| crystal | system | method | remark | result |
|---|---|---|---|---|
| gas-phase ligand exchange Pt(acac)2 + SiH(CH3)3 → PtH(acac) + Si(CH3)3(OC(CH3)(CHC(CH3)(O))) | acac: acetylacetonate | PW6B95-D3(BJ)//ωB97X-D3(BJ) | not checked against measurements; a run didn't converge | H(TS) − ΣH(isolated starting reactants) at 298 K for step 2 of 2 on the singlet path 50.2 kJ mol⁻¹ |
| dissociation of adsorbed COOH into CO₂* and H* on Al-terminated NiAl(100) | - | harmonic transition-state theory on r2SCAN+rVV10//rev-vdW-DF2 | the same calculation in rev-vdW-DF2 missed its lab check on barriers | log10(k_1/s⁻¹), forward step, T = 200 °C 5.8; log10(k_1/s⁻¹), forward step, T = 300 °C 7.0; log10(k_1/s⁻¹), forward step, T = 400 °C 7.8; common logarithm of the rate constant of the back reaction in s⁻¹ per site, at 300 °C and unit coverages -3.9 |
| Ni at the Mo(110)/bcc Ta(110) coincidence interface | solute coverage 1 atom per 0.63 nm², 9:8 coincidence cell, 19.5° rotation, Ta strained 1.1% and 1.1% | r2SCAN | this method missed its lab check; an idealized interface, with no sites tried inside the Ta; an atom of the conductor has entered the other material | Rice-Wang change in work of separation per solute atom, solute on the Ta fracture surface (negative if embrittling) -0.88 eV; segregation-induced change in ideal work of fracture per unit area, solute ending up on the Ta fracture surface -0.22 J m-2 |
| bare Mo(110) | C atom (bonded to 2 C and Co, and to Mo of the surface) of intact adsorbed dicobalt hexacarbonyl tert-butylacetylene, coverage 0.65 per nm² | RPBE ΔSCF on r2SCAN+rVV10 geometries | not checked against measurements; partly dissociated, with a bond stretched by over 18% | core-level C 1s binding-energy shift (relative to C bonded to 2 C and 2 Co in gaseous CCTBA, after adding the adsorbate-free surface's work function) -2.33 eV |